DFT results

amorphous InGaZnO4 generated with a cooling rate of 3 K/ps, O atom (bonded to 1 In, 1 Ga and 1 Zn at 1.81 to 2.17 Å), quenched structure 4, no defects
functional: HSE06 on r2SCAN geometries
remark: such values missed their lab check; a learned potential made the glass
NQCC C_Q for ¹⁷O: 5.87 MHz

amorphous In-Zn oxide (In:Zn = 1:2), O atom (bonded to 2 In and 2 Zn at 1.95 to 2.60 Å), defect-free, quenched sample 1
functional: HSE06 on r2SCAN geometries
remark: such values missed their lab check; a learned potential made the glass
NQCC C_Q for ¹⁷O: -1.83 MHz